Simulation summary

[one-shot HSE06 on r²SCAN+rVV10 orbitals and geometries] a free-standing (100) film of 6 cation layers cut from body-centred tetragonal (P42/mnm) GaN, indexed on a 5.5 × 5.5 × 3.2 Å cell, 2×1 cell, with 4 H2O taken up on each face per 35 Å² cell (remark: the same calculation in r2SCAN+rVV10 missed its lab check): γ_surf (mean of both faces, relative to the crystal and free H2O at 0 K) = -1.12 J m-2, E_ads per H2O on the clean slab (negative if exothermic) = -1.261 eV
[r²SCAN on r²SCAN+rVV10 geometries] free-standing β-Ga2O3 (010) slab (C2/m phase) with 10 cation layers, orientation referred to a 12.2 Å × 3.0 Å × 5.8 Å cell, in-plane strain ε_xx = ε_yy = -2%, uncovered faces (remark: not checked against measurements): γ_surf (mean of both faces, relative to the equally strained crystal) = 1.51 J m-2, energy relative to the bulk β (C2/m) phase without strain = 344.7 meV per cation
[LDA on r²SCAN+rVV10 geometries] free-standing ZrO2(111) (cubic P-43m parent phase, thickness of 5 cation layers), biaxially strained by -4.5%, unterminated, symmetry kept (remark: not checked against measurements; keeps its phase only while its symmetry is held): γ_surf (mean of both faces, relative to the equally strained crystal) = 0.98 J m-2, energy relative to the unstrained bulk monoclinic (P21/c) phase = 385.4 meV per cation, vacuum level on the side the polarization points toward minus that on the opposite side = 0.35 eV
[one-shot HSE06 on r²SCAN+rVV10 orbitals and geometries] free-standing (0001) film of hexagonal La2O3, space group P-3m1, 4 cation layers thick, indices based on a 3.9 × 3.9 × 6.1 Å unit cell, 2×2 supercell, coverage of 1 NH3 per 53 Å² on each side (remark: not checked against measurements): γ_surf (mean of both faces, relative to the crystal and free NH3 at 0 K) = 0.59 J m-2, energy with respect to hexagonal bulk (P-3m1) and isolated NH3 molecules at 0 K = 244.8 meV per cation, E_ads per NH3 on the clean slab (negative if exothermic) = -0.450 eV
[one-shot HSE06 on r²SCAN+rVV10 orbitals and geometries] unsupported (100) nanosheet comprising 6 cationic layers of antipolar Pbca-Hf0.5Zr0.5O2, 1 HCl adsorbed on each side of the slab per 27 Å² cell, Hf and Zr on alternating planes, indexed to a 10.0 × 5.2 × 5.1 Å bulk cell (remark: not checked against measurements): γ_surf (mean of both faces, relative to the crystal and free HCl at 0 K) = 0.72 J m-2, energy above the monoclinic bulk (space group P21/c), with HCl referenced to the free molecule at 0 K = 254.4 meV per cation, parent-crystal ΔE vs. bulk monoclinic (P21/c) = 54.8 meV per cation
[GGA-PBEsol] nickel [Fm-3m], (557) slab, stepped surface with (111) terraces, unreconstructed (remark: not checked against measurements): γ_surf = 2.50 J m-2 [expt.: Ni (Fm-3m): mean surface energy = 2.28 J/m² (crystal-vapor)]
[r²SCAN+rVV10] a free-standing (100) film of 5 cation layers cut from non-polar orthorhombic (Pbcn) HfO2, indexed on a 4.9 × 5.7 × 5.2 Å cell, bare (remark: not checked against measurements; it may have no barrier to the lower form; only metastable): γ_surf (mean of both faces) = 2.35 J m-2, ΔE vs. bulk monoclinic (P21/c) = 990.4 meV per cation, energy relative to the most stable structure found for this film = 165 meV per cation, absolute value of the vacuum-level discontinuity across the film = 0.00 eV
[r²SCAN on r²SCAN+rVV10 geometries] 4-cation-layer free-standing (110) slab of α-PbO2-structured TiO2 (Pbcn), indices for (a, b, c) = (4.5, 5.5, 4.9) Å, 3 H2O(ads) per 35 Å² on each side (remark: the same calculation in r2SCAN+rVV10 missed its lab check): γ_surf (mean of both faces, relative to the crystal and free H2O at 0 K) = -0.37 J m-2, E_ads per H2O on the clean slab (negative if exothermic) = -1.118 eV
[r²SCAN on r²SCAN+rVV10 geometries] free-standing GeO2(101) thin film (rutile, P42/mnm, 6 cation layers), 2×1 cell, on both faces each of 2 O replaced by 2 F, 46 Å² cell (remark: not checked against measurements): γ_surf (mean of both faces, relative to the crystal and free HF and H2O at 0 K) = 0.60 J m-2, formation energy relative to bulk rutile (P42/mnm) phase and gas-phase HF and H2O at 0 K = 145.7 meV per cation, ΔE_rxn per O exchanged for 2 F (clean-slab reference, HF consumed, H2O formed, negative if favored) = -1.716 eV, absolute value of the vacuum-level discontinuity across the film = 0.00 eV
[LDA on rescaled PBEsol geometries] NiSi2, (375) surface, fluorite structure, unreconstructed, terrace ending in a whole Si-Ni-Si layer, vicinal to (111), lowest-energy edge termination in PBEsol at midway chemical potentials, whose least coordinated atom is Si with 5 neighbours, with 1 more Si atom per period than the crystal and its terraces would have (remark: not checked against measurements): γ_surf (chemical potentials midway between the pure elements' limits) = 1.52 J m-2
[LDA on rescaled PBEsol geometries] Co [Fm-3m], (3 -1 1) surface, unreconstructed, vicinal to (100) (remark: not checked against measurements): γ_surf = 3.24 J m-2
[PBEsol on r²SCAN+rVV10 geometries] free-standing fluorite (Fm-3m) CeO2(110) slab with 8 cation layers, double-sided NH3 adsorption, 2 per side per 42 Å² cell (remark: not checked against measurements): γ_surf (mean of both faces, relative to the crystal and free NH3 at 0 K) = 0.64 J m-2, ΔE vs. bulk cubic (Fm-3m) fluorite plus isolated NH3 at 0 K = 207.0 meV per cation, E_ads per NH3 on the clean slab (negative if exothermic) = -0.672 eV
[one-shot HSE06 on r²SCAN+rVV10 orbitals and geometries] a free-standing (100) film of 6 cation layers cut from body-centred tetragonal (P42/mnm) AlN, indexed on a 5.3 × 5.3 × 3.1 Å cell, 2×1 cell, with 2 HF taken up on each face per 33 Å² cell (remark: not checked against measurements): γ_surf (mean of both faces, relative to the crystal and free HF at 0 K) = -1.12 J m-2, 0 K formation energy E_form relative to wurtzite bulk (P63mc) and HF(g) = -124.1 meV per cation, E_parent − E_wurtzite, wurtzite being P63mc = 66.6 meV per cation, E_ads per HF on the clean slab (negative if exothermic) = -2.846 eV